When Ni2Fe2Co2Pd in Pm (Pm order with 46% unlike pairs) is calculated with EAM (force field), the volume is 11.8 Å³ per atom.